Simulation summary

1. Fe<sub>2</sub>Li<sub>6</sub>CuAg (Cm): r2SCAN volume per atom 14.9 Å³/atom
2. Pd<sub>6</sub>CuAu (P2/m): PET-OMat-S (machine-learned potential) volume per atom 15.3 Å³/atom